Simulation summary

Within TASK, a neutral H vacancy (site 3 of 3) in strontium magnesium hydride (SrMg$_{2}$H$_{6}$) (P4/mmm) (72-atom cell) is found to have a total spin moment m$_{s}$ of the cell of 0.999 μB and a maximum local spin moment of 0.036 μB.

A neutral Cl vacancy in Sn$_{2}$F$_{3}$Cl (P2$_{1}$3) (24-atom cell) was studied in rMS-RPBEl, where its total spin moment m$_{s}$ of the cell equals 1 μB and its maximum local spin moment equals 0.074 μB.

Sb replacing Se (site 2 of 4) in CrMo$_{2}$S$_{2}$Se$_{4}$ (P3m1) (1 in 16) was studied in rVV10 (remark: doubtful: the moment doesn't fit the electron count, so bands are partly filled on this k-mesh), where its total spin moment m$_{s}$ of the cell equals 0.875 μB and its maximum local spin moment equals 1.533 μB.

Within r2SCAN meta-GGA, a neutral Y interstitial in SrY2F8 (P4/mmm) (33-atom cell) is found to have a total spin moment m$_{s}$ of the cell of 1 μB and a maximum local spin moment of 0.146 μB.

Within r2SCAN meta-GGA, Te substituting for Cl (next to 1 Ag) in Cs2AgAuCl6 (I4/mmm) (1 in 24) is found to have a total spin moment m$_{s}$ of the cell of 1 μB and a maximum local spin moment of 0.591 μB.

Within PBEsol+SOC, Re substituting for Ga in delafossite CuGaO2 (R-3m) (25% Re) is found to have a total spin moment m$_{s}$ of the cell of 1.95 μB, a maximum local spin moment of 1.595 μB and a largest orbital moment magnitude on any atom of 0.131 μB.

Within PBEsol+D3(BJ), a neutral Ga vacancy (site 1 of 6) in Ga$_{6}$N$_{4}$PAs (P3m1) (36-atom cell) (remark: doubtful: the moment doesn't fit the electron count, so bands are partly filled on this k-mesh) is found to have a total spin moment m$_{s}$ of the cell of 1.606 μB and a maximum local spin moment of 0.176 μB.

Ru replacing Sn in LiNbO3-type SnZnO$_{3}$ (1 in 8) was studied in r2SCAN meta-GGA, where its total spin moment m$_{s}$ of the cell equals 2 μB.

Within AM05, a neutral La vacancy (site 2 of 2) in La3ScO6 (Amm2) (30-atom cell) (remark: doubtful) is found to have a total spin moment m$_{s}$ of the cell of 3 μB.

Within WC, vanadium replacing Mo in lanthanum molybdenum oxide (La$_{2}$MoO$_{6}$) (P2$_{1}$/c) (1 in 4) is found to have a total spin moment m$_{s}$ of the cell of 0.999 μB and a maximum local spin moment of 0.261 μB.

Ga substituting for Si (site 3 of 4) in SiO2 (P21/c) (1 in 16) was studied in DFT (PBEsol), where its total spin moment m$_{s}$ of the cell equals 1 μB and its maximum local spin moment equals 0.172 μB.

Sn substituting for Sb in Ca3SbBr3 (Pm-3m) (1 in 4) was studied in HSE06 hybrid DFT (remark: doubtful), where its total spin moment m$_{s}$ of the cell equals 0.250 μB and its maximum local spin moment equals 0.100 μB.

Within DFT (PBEsol), a neutral S-on-Cu antisite defect in francium copper sulfide (FrCu$_{3}$S$_{2}$) (P-3m1) (36-atom cell) (remark: doubtful) is found to have a total spin moment m$_{s}$ of the cell of 0.452 μB and a maximum local spin moment of 0.069 μB.

Within r2SCAN meta-GGA, Cu substituting for Ti in karrooite (MgTi2O5) (Cmcm) (12.5% Cu) is found to have a total spin moment m$_{s}$ of the cell of 1 μB and a maximum local spin moment of 0.523 μB.

Within r2SCAN meta-GGA, Mn replacing Hg in hexagonal HgO (1 in 12) (remark: doubtful: the moment doesn't fit the electron count, so bands are partly filled on this k-mesh) is found to have a total spin moment m$_{s}$ of the cell of 4.661 μB and a maximum local spin moment of 3.848 μB.

Within DFT (PBEsol), Li replacing Si in thortveitite (Sc$_{2}$Si$_{2}$O$_{7}$) (1 in 6) is found to have a total spin moment m$_{s}$ of the cell of 3.001 μB and a maximum local spin moment of 0.568 μB.